Computed values

Within ωB97M-V/SMD//B3LYP-D4 with 12 explicit outer waters, aqueous [VOF(OH)3]²⁻ (square pyramidal, doublet) is found to have a total intrinsic atomic orbital (IAO) charge on the outer waters of -0.56 e.
the water-solvated [Mg(H$_{3}$SiO$_{4}$)(OH)(H$_{2}$O)$_{4}$] complex (octahedral, singlet, ligand bound by 1 O, protonated at O ×3; ligand, in any protonation state: silicate) was studied in ωB97M-V/SMD//B3LYP-D4 with 12 explicit outer waters, where its total intrinsic atomic orbital (IAO) charge on the outer waters equals 0.12 e.
Within ωB97M-V/SMD//B3LYP-D4 with 12 explicit outer waters, the water-solvated [WCl$_{2}$(OH)$_{2}$(H$_{2}$O)$_{2}$] complex (geometry: octahedral, multiplicity: 3) is found to have a total intrinsic atomic orbital (IAO) charge on the outer waters of 0.30 e.
the water-solvated [Cu(C$_{2}$H$_{4}$NO$_{2}$)(H$_{2}$O)] complex (T-shaped, singlet, ligand bound by 1 O on N and 1 carbonyl O, protonated at amide N; ligand, in any protonation state: acetohydroxamate) was studied in ωB97M-V/SMD//B3LYP-D4 with 12 explicit outer waters, where its total intrinsic atomic orbital (IAO) charge on the outer waters equals -0.10 e.
the water-solvated [ReO$_{3}$(H$_{2}$PO$_{4}$)(H$_{2}$O)$_{2}$] complex (octahedral, singlet, ligand bound by 1 phosphoryl O, protonated at phosphoryl O ×2; ligand, in any protonation state: phosphate) was studied in ωB97M-V/SMD//B3LYP-D4 with 12 explicit outer waters, where its total intrinsic atomic orbital (IAO) charge on the outer waters equals 0.32 e.
Within ωB97M-V/SMD//B3LYP-D4 with 12 explicit outer waters, [Zn(C$_{6}$H$_{18}$N$_{4}$)(H$_{2}$O)$_{2}$]2+ (solvent: water) (octahedral, singlet, ligand bound by 4 amine N; ligand, in any protonation state: triethylenetetramine) is found to have a total intrinsic atomic orbital (IAO) charge on the outer waters of 0.21 e.
[Fe(C$_{6}$H$_{19}$N$_{4}$)(OH)(H$_{2}$O)$_{2}$]³⁺ dissolved in water (octahedral, sextet, ligand bound by 3 amine N, protonated at amine N; ligand, in any protonation state: triethylenetetramine) was studied in ωB97M-V/SMD//B3LYP-D4 with 12 explicit outer waters, where its total intrinsic atomic orbital (IAO) charge on the outer waters equals 0.44 e.
Within ωB97M-V/SMD//B3LYP-D4 with 12 explicit outer waters, aqueous [Pb(H3SiO4)2(H2O)2] (seesaw, singlet, ligand bound by 2 O, protonated at O ×6; ligand, in any protonation state: silicate) is found to have a total intrinsic atomic orbital (IAO) charge on the outer waters of 0.09 e.
the aqueous species Hf(C$_{6}$H$_{4}$O$_{2}$)$_{2}$(OH)$_{2}$²⁻ (octahedral, singlet, ligand bound by 4 phenolic O; ligand, in any protonation state: catecholate) was studied in ωB97M-V/SMD//B3LYP-D4 with 12 explicit outer waters, where its total intrinsic atomic orbital (IAO) charge on the outer waters equals -0.64 e.
Within ωB97M-V/SMD//B3LYP-D4 with 12 explicit outer waters, aqueous [Ti(C3H2O4)2(OH)2]²⁻ (octahedral, singlet, ligand bound by 4 carboxyl O; ligand, in any protonation state: malonate) is found to have a total intrinsic atomic orbital (IAO) charge on the outer waters of -0.39 e.
Within ωB97M-V/SMD//B3LYP-D4 with 12 explicit outer waters, the aqueous [GaI$_{2}$(H$_{2}$O)$_{4}$]⁺ ion (octahedral, spin multiplicity 1) is found to have a total intrinsic atomic orbital (IAO) charge on the outer waters of 0.52 e.